Calculated properties

According to HSE06-D3(BJ)//r2SCAN+rVV10, the reaction H2Se(g) → SeH* + H* (dissociative adsorption) at the two atoms of one dimer (bare Si and bare Si) on otherwise Cl-covered Si(001)-2×1 (2.36 nm² cell) (remark: not checked against measurements) has an adsorption energy before reaction (negative if bound) of -1.36 eV and a reaction energy (from the separated reactants to the product) of -2.98 eV. At the ωB97M-V//r2SCAN+rVV10 level, the etch step (*O)SiF3 + HF(g) → *OH + SiF4(g) (HF breaking the last Si-O back bond, with a neighbouring group of the surface as the proton's relay; once the site has reacted with 1 HF) on hydroxylated α-quartz SiO2(0001) surface with a geminal silanol density of 9.7 OH/nm² (lateral cell area of 1.44 nm²) (remark: not checked against measurements) shows an adsorption energy before reaction (negative if bound) of -0.50 eV, a reaction energy (from the separated reactants to the separated products) of -0.17 eV, a reaction energy (from the separated reactants to the adsorbed products, before desorption) of -0.58 eV and a desorption energy of the gaseous product of 0.41 eV. At the HSE06-D3(BJ)//r2SCAN+rVV10 with a ωB97M-V cluster correction level, the etch step (*Ge)(*GeH)(*Si)SiH + HF(g) → (*GeH)(*Si)SiHF + *GeH (HF breaking the Si-Ge back bond) on Si0.5Ge0.5(100)-(2×1), with one H on each dimer atom (at the Si that starts bonded to H at 1.49, Si at 2.36, Ge at 2.40 and Ge at 2.45 Å, whose 2.40 Å bond breaks, 1.22 nm² cell) (remark: not checked against measurements; one random arrangement of the alloy) shows an adsorption energy before reaction (negative if bound) of -0.19 eV and a reaction energy (from the separated reactants to the product) of -0.38 eV. At the ωB97M-V//r2SCAN+rVV10 level, the reaction O-MoF5* + H2O → O-MoF4(OH)* + HF (co-reactant's ligand exchange; following O-H* + MoF6 → O-MoF5* + HF; the grafted Mo is bonded to two O of the surface) on hydroxylated m-HfO2(-111) with 2.3 terminal and 2.3 bridging OH groups per nm² (1.31 nm² slab cell) (remark: not checked against measurements; the reference surface relaxed to a lower form) shows an adsorption energy before reaction (negative if bound) of -1.36 eV, a reaction energy (from the separated reactants to the separated products) of 0.26 eV, a reaction energy (from the separated reactants to the separated products, at the best site found) of 0.10 eV, a reaction energy (from the separated reactants to the adsorbed products, before desorption) of -0.35 eV and a desorption energy of the gaseous product of 0.61 eV. According to HSE06-D3(BJ)//r2SCAN+rVV10, the reaction Si2H6(g) → Si2H5* + H* (dissociative adsorption) at the two atoms of one dimer (bare Si and bare Si) on clean Si(001)-2×1, with one C atom in the nearest like top site that isn't bonded to the site (2.36 nm² cell) (remark: not checked against measurements) has an adsorption energy before reaction (negative if bound) of -0.79 eV and a reaction energy (from the separated reactants to the product) of -2.63 eV. According to RPBE//r2SCAN+rVV10, the etch step (*Ge)(*GeH)2GeF + H2O(g) → (*Ge)(*GeH)GeF(OH) + *GeH2 (H2O breaking the Ge-Ge chain bond) on H-terminated Ge(110) (one H per surface Ge atom) (periodic slab with a lateral area of 1.36 nm²) (remark: not checked against measurements) has an adsorption energy before reaction (negative if bound) of -0.06 eV and a reaction energy (from the separated reactants to the product) of 1.36 eV.